VMoNb$_{2}$O$_{8}$ [Pm, No. 6], [100] axis strained uniaxially by -2% | DFT (PBEsol) | calculated band gap 0.0 eV